{"formula": "KO₁₂P₄Pr", "sg": "P2₁", "xc": "DFT-r2SCAN", "electron effective mass at 13° from the normal to the bc plane [mₑ]": 0.58, "me*[010] [mₑ]": 0.62, "electron effective mass at 13° from the c axis [mₑ]": 0.64}
{"formula": "Mg3BeAl8O16", "sg": "P63mc", "xc": "DFT-r2SCAN", "ab-plane effective electron mass [mₑ]": 0.41, "electron effective mass along the c axis [mₑ]": 0.42}
{"formula": "Cs2Sm2ZrS6", "sg": "C2/m", "xc": "r2SCAN+rVV10", "me*[010] [mₑ]": 0.41, "me* (19° from [101]) [mₑ]": 0.84, "me* (7° from [101̄]) [mₑ]": 1.9}
{"formula": "Na3Mg(CO3)(PO4)", "sg": "P21/m", "xc": "DFT-r2SCAN", "electron effective mass at 8° from the normal to the bc plane [mₑ]": 0.58, "me*[010] [mₑ]": 0.60, "electron effective mass at 8° from the c axis [mₑ]": 0.68}
{"formula": "MnNiO₄Zn", "sg": "P4₁22", "xc": "r2SCAN+U", "ab-plane effective electron mass [mₑ]": 1.5, "electron effective mass along the c axis [mₑ]": 3.3}
{"formula": "Br₃PbRb", "sg": "Cmcm", "xc": "r2SCAN+rVV10", "electron effective mass along the a axis [mₑ]": 0.33, "electron effective mass along the c axis [mₑ]": 0.81, "me*[010] [mₑ]": 1.3}
{"formula": "C₁₂H₉BrN₂", "sg": "P1̄", "xc": "r2SCAN+rVV10", "electron effective mass me* at 4° from a [mₑ]": 2.5, "me* (2° from [11̄1̄]) [mₑ]": 7.0, "me* (13° from [011̄]) [mₑ]": 26}
{"formula": "MnV2SbO8", "sg": "Cmmm", "xc": "r2SCAN+U", "me*[010] [mₑ]": 0.81, "electron effective mass along the c axis [mₑ]": 0.99, "electron effective mass along the a axis [mₑ]": 3.0}